Computed values

Formula; Space group; Case; Method; Remark; Result
amorphous SiO2 surface model (OH coverage = 4.1 nm⁻²); -; "band of the antisymmetric Hf-O stretch of OH bonded to Hf (mixed with the motion of the slab's own bonds; one mode per cell) at the reacting site before the step O-H* + O-Hf(OH)3* → (O)2Hf(OH)2* + H2O (earlier: HfCl4 binds at O-H and loses Cl as HCl, then H2O replaces the grafted group's Cl with OH, releasing HCl (three times)), in-plane cell area of 1.5 nm²"; PBEsol; one small patch, and a learned potential made the glass; mean length of the stretching bonds 1.927 Å
In_4 on NH-terminated TiN(111), NH filling every site of the next N layer; -; most stable configuration found, no reaction with the surface; RPBE; "the same calculation in r2SCAN+rVV10 missed its lab check; an idealized termination"; "binding energy per atom against isolated adatoms (positive if bound) -0.21 eV; energy to detach one atom as an isolated adatom -0.30 eV; binding energy per atom against free atoms (positive if bound) 0.97 eV; energy to split into adsorbed clusters of 2 and 2 atoms -0.30 eV"
monoclinic zirconium(IV) oxide; -; iridium incorporated on the zirconium sublattice (Ir_Zr), charge 0, spin 1/2, about C1 symmetry, nucleus: O with 1 Ir at 2.12 Å and 3 Zr at 2.18 to 2.41 Å, 2.12 Å from the atom with the most spin; r2SCAN on HSE06 geometries; -; "quadrupole coupling eQVzz/h of ¹⁷O -4.16 MHz; net spin on the atom (in its Voronoi cell) 0.026 electrons"
Si(SiH3)(SnH3)(OH)-H + CH3CO3H reaction in water (Si-H bond oxidation, SiGeSn cluster model); -; reactants plus 3 explicit H2O, etchant conc. 1 M, multistep oxidative route; PBE0-D3(BJ)/SMD//B3LYP-D4; this method missed its lab check; "Gibbs energy barrier at 25 °C (largest rise from the reactants or any minimum reached first) 81.7 kJ/mol; log10 of the Eyring rate per bond in s⁻¹ (25 °C, 1 mol/L of etchant) -1.5"
clean Rh(111) surface; -; "I atom (bonded to Ti, and to 3 Rh of the surface; one of 3 alike) of intact adsorbed TiI4, adsorbate coverage of 1.01 per nm²"; r2SCAN ΔSCF on r2SCAN+rVV10 geometries; "its lab check passed, but had no case like this; partly dissociated, with a bond stretched by over 18%; at best metastable, as a reacted form is lower"; core-level I 3d5/2 binding energy (from the Fermi level, calibrated to one measured line) 619.90 eV
amorphous Ga-Zn oxide (Ga:Zn = 2:1); -; O atom (bonded to 2 Ga and 2 Zn at 1.85 to 2.24 Å), defect-free, quenched sample 5; HSE06 on r2SCAN geometries; "such values missed their lab check; a learned potential made the glass"; quadrupole coupling C_Q of ¹⁷O 2.82 MHz
an extra O atom in amorphous WSi2; -; in one cell, at the highest saddle of the easiest endless path, with nearby atoms Si 1.71, Si 1.97, W 2.24 Å away; r²SCAN; a learned potential made the glass; "Bader charge of O -1.60 e; rough partial volume of O 6.6 Å³; largest displacement of a host atom (one of Si) 1.49 Å"
indium gallium oxide (amorphous, 1 In per 1 Ga); -; O atom (bonded to 1 In and 2 Ga at 1.85 to 2.09 Å), no defects, quench #7; r²SCAN; "such values missed their lab check; a learned potential made the glass"; "quadrupole coupling C_Q of ¹⁷O 5.69 MHz; field-gradient asymmetry η 0.56"
vapor-phase conversion of GeCl(CH3)3 and Al(CH3)3 into Ge(CH3)4 and Al(CH3)2Cl by exchange of ligands; -; -; transition-state theory with Eckart tunneling on ωB97M-V//ωB97X-D3(BJ); not checked against measurements; "log10 of the rate constant in cm³ molecule⁻¹ s⁻¹ (100 °C, high-pressure limit) -24.5; log10 of the rate constant in cm³ molecule⁻¹ s⁻¹ (200 °C, high-pressure limit) -22.5; log10 of the rate constant in cm³ molecule⁻¹ s⁻¹ (300 °C, high-pressure limit) -21.2; log10 of the rate constant in cm³ molecule⁻¹ s⁻¹ (400 °C, high-pressure limit) -20.2"
single interstitial Pt atom in a-Al2O3; -; q = +4, E_F = E_g/2 above the VBM, average of the lowest-energy sites of all cells; DD-PBE0 on r2SCAN geometries; "not checked against measurements; a learned potential made the glass; charge or spin leaves the guest in some cells; an electronic state is unsure"; solution energy (against a free Pt atom) 2.87 eV
NH3-facilitated water attack on cluster-modeled SiCN (Si(CH3)2(NH2)-NHSiH3) with Si-N bond rupture in an aqueous medium; -; extra explicit waters: 3, etchant: 1 M, mechanism: associative; ωB97M-V/SMD//B3LYP-D4; "this method missed its lab check; ωB97M-V's Si-N barriers are far below those from measured etch rates"; "Gibbs energy barrier at 25 °C (largest rise from the reactants or any minimum reached first) 88.0 kJ/mol; log10 of the Eyring rate per bond in s⁻¹ (25 °C, 1 mol/L of etchant) -2.6; log10 of the second-order Eyring rate constant per bond in L mol⁻¹ s⁻¹ (25 °C, dilute limit) -2.6"
pentatitanium trisilicide (Ti5Si3); P6_3/mcm; iron incorporated on the silicon sublattice (Fe_Si), chemical-potential range limited by precipitation of the pure elements or by vacancies forming spontaneously, without other compounds as competing phases; r²SCAN; not checked against measurements; "solution energy (Ti-rich, Fe from bulk Fe) 0.45 eV; solution energy (Si-rich, Fe from bulk Fe) 2.62 eV"
monoclinic hafnium(IV) oxide; -; indium–copper complex (In_Hf–Cu_i), charge +1, spin 1/2, about C1 symmetry, nucleus: Hf with 7 O at 2.04 to 2.25 Å, 3.78 Å from the atom with the most spin; PBEsol on HSE06 geometries; "hardly checked against measurements for such a metal; the isotropic part lacks core polarization"; "isotropic ¹⁷⁷Hf hyperfine coupling a 2.91 MHz; axial ¹⁷⁷Hf hyperfine coupling b (A∥ = a + 2b) 0.96 MHz"
corundum (aluminum(III) oxide); -; hafnium–nitrogen complex (Hf_Al–N_O), lowest-energy configuration for each charge state; DD-r2SCAN; not checked against measurements; "relaxation volume (charge -1, Fermi level at the valence band top) 14.5 Å³; relaxation volume (charge -1, Fermi level at the conduction band bottom) 6.4 Å³"
formation of HCl and Si(OH)(SiH3)(OSiH3)2 from HOCl and SiH(SiH3)(OSiH3)2 in aqueous solution; -; un-ionized molecules at 1 M in pure water, without explicit solvation; LC-ωPBE-D3(BJ)/SMD//B3LYP-D4; checked against only a few measurements; Gibbs energy of reaction at 25 °C -368.2 kJ/mol
ruthenium monosilicide (RuSi); Pm-3m; vacancy-mediated migration of niobium, Ru sublattice, paired with V_Ru, rich limits at the elemental references or the onset of spontaneous vacancy formation, other compounds not considered; RPBE on r2SCAN geometries; "the same calculation in r2SCAN missed its lab check; may not be converged with the cell's size; an upper bound; diffusion in real samples may be far faster"; "activation energy of diffusion with equilibrium vacancies (Ru-rich) 4.21 eV; activation energy of diffusion with equilibrium vacancies (Si-rich) 3.74 eV"